We ran PBEsol on HSE06 geometries on the Fe(Ga) defect in wurtzite GaN (P6_3mc) (charge -1, spin 2, about Cs symmetry, nucleus: Ga with 4 N at 1.90 to 1.96 Å, 3.19 Å from the atom with the most spin, mean of 2 alike) (remark: not a gapped ground state in this method) and found that its nuclear quadrupole coupling constant (NQCC) of gallium-69 is -12.1 MHz and its ∫(ρ↑ − ρ↓) dV over the atom's Voronoi cell is 0.009 electrons.